crystal	space group	theory	remark	formation enthalpy [eV per atom]
Sc4Ag2ZnGa	R-3m	MACE-MPA-0 (machine-learned potential)	-	-0.39
Ti4Co16CuNi3	P-43m	PBEsol	-	-0.12
AgSnBi	F-43m	BLYP	-	0.10
Nb2WGe6	C222	r²SCAN	-	-0.16
stannite Cu2CdGeS4	-	SCAN+rVV10	doubtful: it includes the strain energy of another functional's geometry	-0.54
Sr6NiPt	P312	LDA	doubtful: it includes the strain energy of another functional's geometry	-0.23
Tl6AsPO8	P3	PBEsol	-	-1.32
BeZnSiGeAs4	I-4	GAM	-	0.03
TaTi2NbAl4	I4/mmm	r2SCAN+SOC	doubtful: it includes the strain energy of another functional's geometry	-0.39
Ti5Se3S	Cm	PET-OMAD-S (machine-learned potential)	-	-1.22
Mg5Zn2O7	Immm	PBEsol	-	-2.37
YScZr6Cu4	I4mm	BEEF-vdW	-	-0.12
Mo4Al3SiGe4	Imm2	HSE06	doubtful: it includes the strain energy of another functional's geometry	-0.25
Hf2Zr3N4	P-3m1	LDA	doubtful: it includes the strain energy of another functional's geometry	-2.14
FeRhPdZn	F-43m	r2SCAN+rVV10	-	-0.36
Fe5Co4Ge	C2/m	r²SCAN	-	-0.19